compound  symmetry  method  remark  hole effective mass mh* harmonically averaged over directions [m0]
ZnGaAlSeS2Te  #1  HSE06 hybrid DFT  doubtful  0.784
Li2ThBr2I4  #12  TASK  doubtful  1.713